Computed values

DFT (r2SCAN) predicts that zinc-site aluminum (Al_Zn) in MgCdZnSe3 (Imm2) (substituted fraction x = 1/5) has a computed widest gap near the Fermi level of 1.826 eV and a computed gap between filled and empty levels of 0.000 eV.

DFT (PBEsol) gives Mg2FeGa3 (10-10) (P6_3/mmc) (t_film = 4.5 Å) (remark: doubtful) a spin polarisation near the Fermi level of -22.92 %.

HSEsol predicts that η-Mn3N2 (1 1 0) (t_film = 5.9 Å) (remark: not the ground state; doubtful: it includes the strain energy of another functional's geometry) has a surface energy of 0.80 J/m2.

DFT (PBEsol) predicts that Se substituting for As (site 2 of 2) in In8P5As2Sb (Amm2) (25% Se) has a computed gap between filled and empty levels of 0.000 eV.